[HSE] V_Si near the SiO₂/Si(001) interface, model 3, site with 4 bonded Si neighbours, 2.1 Å into Si from interface 1 (remark: one site in one model; shallow levels aren't counted; the defect moves or rebonds away from this site; includes a wider rearrangement of the stack; its rebonding leaves an atom further out short of a bond): stable charge with the Fermi level at the VBM of Si = 1 e, stable charge with the Fermi level at the CBM of Si = -1 e
[HISS] Si vacancy containing added H near the interface of Si₄O₅N₂ with the (001) face of Si, distance from interface 1 into the Si: 3.4 Å (remark: one site in one model; shallow levels aren't counted): stable charge with the Fermi level at the VBM of Si = 1 e, stable charge with the Fermi level at the CBM of Si = -1 e